Computed values

At the HSE06 level, WSiO4 (I41md) shows a calculated E_g of 1.8 eV.
At the PBEsol level, Rh5Sn (Cmmm) shows a calculated E_g of 0.0 eV.
At the HSE06 level, dimanganese nitride (Pnnm) shows a calculated E_g of 0.0 eV.
According to PBEsol+DMFT, SrFeCoP2 (I-4m2) has a calculated E_g of 0.0 eV.
According to HSE06, Ti6NbMoCu4 (Pmmm) (2 + 2 superlattice) has a calculated E_g of 0.0 eV.
At the HSE06 level, FrCsPtH2 (P4/nmm) (4 + 4 superlattice) shows a calculated E_g of 2.0 eV.
According to AM05, Fe3CuBi2Sb2Te4 (Pm) (1 + 1 superlattice) (remark: not the ground state) has a calculated E_g of 0.0 eV.
At the r2SCAN level, Hf2Zr2CN2 (P2) (2 + 2 superlattice) shows a calculated E_g of 0.0 eV.